Simulation summary

crystal & system & theory & remark & site-to-site spread (1σ) of the (+1/0) transition level above the valence band maximum [eV] \\
\hline
amorphous La–Si–O (18.2 at.% La, 18.2 at.% Si and 63.6 at.% O) & Al-for-La substitution (Al_{La}) & HSE06 & this method failed its lab check; a learned potential made the glass & 0.15 \\